Computed values

Task: estimate the GGA-PBEsol result for the Cr-Fe-Rh compound CrFe₂Rh in I4̄m2 (remark: doubtful).
Answer: net moment 0.71 μB per atom

Q: What does LDA give for the Co-Pt-Cu compound Co₄Pt₅Cu in P4/mmm (+3% biaxial strain in the (001) plane)?
A: The net moment is 0.94 μB per atom.

Q: What does vdW-DF-cx give for the barium vanadium iodide BaVI₄ in P2/m?
A: The net moment is 0.50 μB per atom.

Task: estimate the r²SCAN result for Gd3In3Si in Imm2.
Answer: net moment 3.27 μB per atom

Task: estimate the r2SCAN+D3(BJ) result for the copper fluoride CuF₃ in C2/m (+1.5% shear strain between [010] and [001]).
Answer: net moment 0.50 μB per atom

Task: estimate the HSE result for RaSrCaFeS₆ in F4̄3m (spins ferromagnetic).
Answer: net moment 0.33 μB per atom

Task: estimate the SCAN+rVV10 result for the calcium magnesium cobalt silicide CaMgCo₂Si₂ in P3̄m1 (at 3 GPa).
Answer: net moment 0.18 μB per atom

Task: estimate the DSH result for C₄H₁₂Br₄FeP in F4̄3m (-1% biaxial strain in the (001) plane).
Answer: net moment 0.23 μB per atom

Task: estimate the r²SCAN result for the lanthanum iron aluminum oxide La₃FeAl₂O₉ in Cmmm (+0.8% uniaxial strain along [010]).
Answer: net moment 0.33 μB per atom

Task: estimate the BEEF-vdW result for CrAu5 in C2/m (-1% uniaxial strain along [001]).
Answer: net moment 0.00 μB per atom

Q: What does r²SCAN give for the Pt-Co-Al compound PtCo₅Al₆ in Cmmm (on the lattice of PtRu5Al6)?
A: The net moment is 0.27 μB per atom.

Task: estimate the r²SCAN result for BaEu4Y4 in I4/mmm.
Answer: net moment 3.61 μB per atom

Q: What does HSE06+D3(BJ) give for Nb₂ReS₄Se₂ in P3m1 (remark: doubtful)?
A: The net moment is 0.27 μB per atom.

Task: estimate the r²SCAN result for the Fe-Pt-Au-Ir compound Fe₂PtAu₃Ir₂ in Pmmm (+1.6% biaxial strain in the (010) plane, other dimensions held).
Answer: net moment 1.14 μB per atom

Q: What does WC give for the Zr-Rh-Pd-Co compound ZrRhPdCo in Pmmm?
A: The net moment is 0.38 μB per atom.

Q: What does HLE16 give for BaCa5Ir2O12 in P1?
A: The net moment is 0.30 μB per atom.